Q: What does r²SCAN give for Cu1 Ni1 in P-3m1, no. 164?
A: The Ni 3d projected DOS at the Fermi level (states/eV per Ni atom) is 1.32 and the Cu 3d projected DOS at the Fermi level (states/eV per Cu atom) is 0.15.

Task: estimate the r²SCAN result for Al1 Ga1 Sr1 in P-6m2, no. 187.
Answer: Sr 4d projected DOS at the Fermi level (states/eV per Sr atom) 0.41, Ga 4s projected DOS at the Fermi level (states/eV per Ga atom) 0.006, Ga 4p projected DOS at the Fermi level (states/eV per Ga atom) 0.44 and Al 3p projected DOS at the Fermi level (states/eV per Al atom) 0.38

Task: estimate the r²SCAN result for La6 N1 O5 in C2/m, no. 12.
Answer: La 5d projected DOS at the Fermi level (states/eV per La atom) 0.60, La 4f projected DOS at the Fermi level (states/eV per La atom) 0.16, O 2p projected DOS at the Fermi level (states/eV per O atom) 0.046 and N 2p projected DOS at the Fermi level (states/eV per N atom) 0.067

Task: estimate the r²SCAN result for Ba3 In2 Sn3 in Cmcm, no. 63.
Answer: Ba 5d projected DOS at the Fermi level (states/eV per Ba atom) 0.26, In 5s projected DOS at the Fermi level (states/eV per In atom) 0.029, In 5p projected DOS at the Fermi level (states/eV per In atom) 0.11, Sn 5s projected DOS at the Fermi level (states/eV per Sn atom) 0.020 and Sn 5p projected DOS at the Fermi level (states/eV per Sn atom) 0.18